Computed values

compound & space group & theory & density ρ [g/cm3] & nearest-neighbor distance averaged over all atoms [Å] & unit cell dimension a [Å] & unit-cell edge length b [Å] & unit cell dimension c [Å] & ⟨dNN⟩ (Al site, 6-fold coordination) [Å] \\
\hline
NbWAl₂Rh₂ intermetallic & Imm2 & DFT-r2SCAN & 10.06 & 2.600 & 5.023 & 5.155 & 6.843 & 2.492 \\